{"compound": "HfSe2", "space_group": "P21/c", "system": "+2% biaxial strain in the (100) plane, other dimensions held", "lab value": "unstrained HfSe2 (CdI2 type, P-3m1): static permittivity 38.2 (in the basal plane, 298 K, infrared reflectance)", "method": "PBE", "remark": "doubtful", "static relative permittivity": 25.4}
{"compound": "In2GaAlP4", "space_group": "Cm", "method": "PBEsol", "remark": "doubtful", "static relative permittivity": 12.8}
{"compound": "SiO2", "space_group": "Cc", "lab value": "SiO2 (phase not stated): static permittivity 3.9", "method": "PBE", "static relative permittivity": 3.9}
{"compound": "MgS", "space_group": "F-43m", "lab value": "MgS (rock salt, Fm-3m): static permittivity 11", "method": "AM05", "static relative permittivity": 6.7}
{"compound": "NaAgO", "space_group": "I4/mmm", "system": "-1% uniaxial strain along [001]", "method": "PBE", "static relative permittivity": 6.7}
{"compound": "BaAl2B2O7", "space_group": "R32", "system": "+1.5% biaxial strain in the (0001) plane", "method": "PBEsol", "static relative permittivity": 6.4}
{"compound": "1T-HfS2", "system": "+1.5% biaxial strain in the (0001) plane", "lab value": "unstrained HfS2 (CdI2 type, P-3m1): static permittivity 23.1 (in the basal plane, 298 K, infrared reflectance)", "method": "PBE+D3(BJ)", "static relative permittivity": 30.4}
{"compound": "Ge3SiO8", "space_group": "Cmmm", "system": "+3% biaxial strain in the (001) plane", "method": "PBEsol", "static relative permittivity": 17.3}
{"compound": "CdInAlO4", "space_group": "R3m", "system": "-0.75% biaxial strain in the (0001) plane", "method": "PBEsol", "remark": "doubtful", "static relative permittivity": 10.4}
{"compound": "GaAlN2", "space_group": "R3m", "system": "at 0.5 GPa", "method": "PBE", "static relative permittivity": 9.5}
{"compound": "BaLiAgGeSe4", "space_group": "I-4", "method": "r2SCAN", "remark": "doubtful", "static relative permittivity": 10.2}
{"compound": "In2AlP3", "space_group": "P3m1", "system": "+2% biaxial strain in the (11-20) plane, other dimensions held", "method": "PBE", "remark": "doubtful", "static relative permittivity": 13.9}